GW (G₀W₀@HSE06) run on tetragonal Al3As4Ga (P-4m2, No. 115) finished: calculated band-gap energy = 2.17 eV; vs lab value: Ga0.25Al0.75As (alloy, F-43m): band gap 2.0 eV (300 K, indirect, Schottky barrier photoresponse)
HSE06 run on AlB2-type TaB2 (P6/mmm) finished: calculated band-gap energy = 0.00 eV; vs lab value: band gap 0 eV (metallic, no gap)
vdW-DF-cx run on orthorhombic Ca2SSe2Sr (Immm, No. 71) finished: calculated band-gap energy = 2.20 eV
DD-RSH-CAM+SOC run on rhombohedral Sc2Se3 (R-3c, No. 167) finished: calculated band-gap energy = 2.10 eV; vs lab value: Sc2Se3 (Fddd): band gap 2.13 eV